Task: estimate the HSE12s result for Cs2AgPbCl6 in I4/m, no. 87.
Answer: density of states within about 0.4 eV of the Fermi level 0.149 states/eV per atom

Task: estimate the r2SCAN result for SnGeSe4 in P1, no. 1 (remark: doubtful: it includes the strain energy of another functional's geometry).
Answer: formation energy -0.33 eV per atom

Task: estimate the HSE06 result for a (100)-oriented surface of SrNiSi3 in I4mm, no. 107 (10.4 Å film).
Answer: density of states within about 0.2 eV of the Fermi level 0.333 states/eV per atom

Task: estimate the r2SCAN result for BaTaO3 in Pm-3m, no. 221.
Answer: volume 13.7 Å³ per atom